Compound & System & Theory & Remark & Result \\
\hline
clean (001)-oriented Si0.5Ge0.5 surface with a 2×1 surface unit cell & reaction Si2H6(g) → Si2H5* + H* (dissociative adsorption) at the two atoms of one dimer (bare Si and bare Si), slab model with a 2.46 nm² lateral cell & rev-vdW-DF2//r2SCAN+rVV10 & r2SCAN+rVV10 missed its lab check on barriers; one random arrangement of the alloy & transition-state energy relative to the adsorbed state 0.34 eV; energy of the transition state above the separated reactants -0.23 eV; ΔE‡_rev 1.93 eV; overall energy barrier (largest rise from any state to a later one) 0.34 eV \\
a-SiO2 with 4.1 OH/nm² & reaction O-H* + Si(OEt)4 → O-Si(OEt)3* + EtOH (first ligand exchange), slab model with a 1.45 nm² lateral cell & ωB97M-V//r2SCAN+rVV10 & r2SCAN+rVV10 missed its lab check on barriers; one patch of a glass that a learned potential made & transition-state energy relative to the adsorbed state 1.47 eV; energy of the transition state above the separated reactants -0.08 eV; activation energy of the reverse reaction starting from the adsorbed products 1.45 eV \\
H-passivated Si(110) with a single H bonded to every outermost Si atom & reaction Si-H* + SiH4 → Si-SiH3* + H2, 1.25 nm² of surface per supercell & rev-vdW-DF2//r2SCAN+rVV10 & r2SCAN+rVV10 missed its lab check on barriers; a lower path may exist & ΔE‡ (from the adsorbed state) 2.51 eV; saddle-point energy relative to the isolated reactants 2.35 eV \\
hydroxylated monoclinic HfO2(001), with 7.6 bridging OH per nm² & reaction O-Hf(C5H5)(NMe2)2* + H2O → O-Hf(C5H5)(NMe2)(OH)* + HNMe2 (co-reactant's ligand exchange; following O-H* + HfCp(NMe2)3 → O-Hf(C5H5)(NMe2)2* + HNMe2; the grafted Hf is bonded to two O and one OH of the surface), 1.06 nm² cell & ωB97M-V//r2SCAN+rVV10 & r2SCAN+rVV10 missed its lab check on barriers; a higher saddle may lie on the way; the barrier may be largely the molecule's release from another site & transition-state energy relative to the adsorbed state 0.87 eV; energy of the transition state above the separated reactants -0.08 eV; activation energy of the reverse reaction starting from the adsorbed products 1.21 eV; overall energy barrier including desorption (largest rise from any state to a later one) 0.91 eV \\
CuCl surface with (110) orientation & ligand transfer Cl* + CF3COOH → CF3COO* + HCl, which hands CF3COO to a top Cu atom (originally bonded to 3 Cl), periodic surface cell, 1.60 nm² in area & ωB97M-V//r2SCAN+rVV10 & r2SCAN+rVV10 missed its lab check on barriers; no saddle was found; the ligand ends on another atom; the whole slab distorted, so it may not be the real surface & ΔE‡ relative to the adsorbed state 1.50 eV \\
Zr2Al2O7 in the amorphous state & reaction Al-O + H2O → Al-OH + H-O of one molecule with one Al-O bond, at a 1.82 Å scissile bond chosen as representative, where the attacked aluminum has 5 O ligands and the leaving oxygen binds 1 Al and 2 Zr at 108° and 136° to the bond & rev-vdW-DF2 on r2SCAN+rVV10 geometries & barely checked against measurements; a learned potential made the glass; other bonds change too; probably about 0.2 eV too low, to judge by coupled cluster on molecules; the search is unsure in glasses with a metal; includes the molecule's move from another atom, where it may react more easily; next to no barrier is left with zero-point energy; the attacked bond doesn't fully break; a higher saddle may lie on the way & barrier to reaction from the molecule's energetically most favourable state beside the bond 0.05 eV \\
Si2N2O in the amorphous state & reaction Si-O + NH3 → Si-NH2 + H-O of one molecule with one Si-O bond, representative scissile bond of 1.61 Å, attacked Si center bearing 3 O and 1 N, departing O 2-fold coordinated by Si with a bond angle of 122° & r2SCAN+rVV10 & barely checked against measurements; a learned potential made the glass; other bonds change too; probably about 0.2 eV too low, to judge by coupled cluster on molecules; includes the molecule's move from another atom, where it may react more easily; the attacked bond doesn't fully break & barrier to reaction from the molecule's energetically most favourable state beside the bond 2.79 eV \\
bare α-MoO3(010) & ligand transfer O* + BBr3 → O-BBr2* + Br*, which hands Br to a top Mo atom (originally bonded to 6 O), 1.29 nm² cell & rev-vdW-DF2//r2SCAN+rVV10 & not checked against measurements; a higher saddle may lie on the way; its electronic state is in doubt; the slab may be too thin & ΔE‡ relative to the adsorbed state 0.51 eV; overall barrier (largest rise from any state to a later one) 0.51 eV \\
Ge(001) 2×1 surface without co-adsorbates & reaction GeH3* → GeH2* + H* (decomposition of an adsorbed fragment; the group's H moves to a surface Ge atom that is bonded to its site, and its Ge atom bonds to a surface Ge atom that is bonded to its site) at neighbouring atoms of two dimers in one row (Ge-GeH3 and Ge-H), slab model with a 2.56 nm² lateral cell & r2SCAN+rVV10 & this method missed its lab check on barriers; a state with two lone dangling bonds may have a lower, spin-polarized form & energy barrier 0.46 eV; ΔE‡_rev 0.53 eV \\
bare TiN(100) & reaction SiMe3(NEt2) → C7H18NSi* + H* (by C-H scission, on the surface's metal atoms; SiMe3(NEt2) = (diethylamino)trimethylsilane), 1.16 nm² cell & optB88-vdW//r2SCAN+rVV10 & r2SCAN+rVV10 missed its lab check on barriers & ΔE‡ (from the adsorbed state) 1.81 eV; saddle-point energy relative to the isolated reactants 0.81 eV \\
β-Si3N4(0001) bearing 6.0 NH2 groups and 6.0 NH groups per nm² & reaction N-H* + W(NtBu)2(NMe2)2 → N-W(NtBu)2(NMe2)* + HNMe2 (first ligand exchange), slab model with a 1.50 nm² lateral cell & HSE06-D3(BJ)//r2SCAN+rVV10 & r2SCAN+rVV10 missed its lab check on barriers & transition-state energy relative to the adsorbed state 0.94 eV; energy of the transition state above the separated reactants 0.03 eV; activation energy of the reverse reaction starting from the adsorbed products 0.73 eV; overall energy barrier including desorption (largest rise from any state to a later one) 0.94 eV \\
amorphous Al2O3 slab with a surface OH density of 7.2 nm⁻² after a single ligand exchange between (NtBu)2(NMe2)2Mo and O-H* giving O-Mo(NtBu)2(NMe2)* and Me2NH & reaction Mo(NtBu)2(NMe2)* + H2 → MoH(NtBu)2* + HNMe2, 2.22 nm² of surface per supercell & ωB97M-V//r2SCAN+rVV10 & not checked against measurements; one patch of a glass that a learned potential made; the precursor's own reaction is doubtful; the slab has a lower form & ΔE‡ (from the adsorbed state) 1.52 eV; saddle-point energy relative to the isolated reactants 1.43 eV; reaction energy from the separated reactants to the adsorbed products -0.01 eV; reaction energy between isolated reactants and isolated products 1.29 eV; desorption energy of the gaseous by-product 1.30 eV \\
bare Ru(0001) surface & reaction SiH3* → SiH2* + H* (further dissociation; following SiH4 → SiH3* + H*; the grafted Si is bonded to three Ru of the surface), slab model with a 1.01 nm² lateral cell & r2SCAN+rVV10 & not checked against measurements; other bonds change too & activation barrier relative to the start of the reaction pathway 0.02 eV; ΔE‡_rev 0.13 eV \\
bare Ir(111) surface & reaction NMe2* + H* → HNMe2 (ligand's removal by adsorbed hydrogen; following HNMe2 → NMe2* + H*), slab model with a 1.02 nm² lateral cell & RPBE//r2SCAN+rVV10 & not checked against measurements & energy barrier 0.46 eV; activation energy of the reverse reaction starting from the adsorbed products 1.21 eV; overall energy barrier including desorption (largest rise from any state to a later one) 0.46 eV \\
hydroxylated wurtzite ZnO(0001), with 5.6 bridging OH per nm² & etch step *Zn + *OH + HF(g) → *Zn-F + H2O(g) (HF turning OH into H2O), periodic surface cell, 1.08 nm² in area & HSE06-D3(BJ)//r2SCAN+rVV10 & not checked against measurements; a higher saddle may lie on the way; the polar slab has an unscreened field; the saddle covers only a later part of the step & E_a from the initial state of the path 0.26 eV; ΔE_TS (relative to the separated reactants) -1.16 eV; overall barrier including desorption (largest rise from any state to a later one) 1.01 eV \\
pristine W(110) & reaction Mo(C6H6)2 → Mo(C6H6)* + C6H6* at a full inhibitor layer of butanethiol (bound by BuSH → C4H9* + S* + ½ H2; 2.7 per nm²), 1.48 nm² of surface per supercell & rev-vdW-DF2//r2SCAN+rVV10 & not checked against measurements; from a constrained structure, not a true saddle; the inhibitors move aside, over an unknown barrier & ΔE‡ (from the adsorbed state) 2.11 eV \\
H-covered Al(111) (0.9 H atoms per nm² on the terrace) & etch step *Al + *H → AlH(g) (the Al is an adatom, and takes H from the terrace), periodic surface cell, 1.10 nm² in area & rev-vdW-DF2//r2SCAN+rVV10 & not checked against measurements; the saddle may be that of another motion & reaction barrier 0.08 eV; E_a,rev (from the adsorbed products) 0.42 eV; overall barrier including desorption (largest rise from any state to a later one) 1.95 eV \\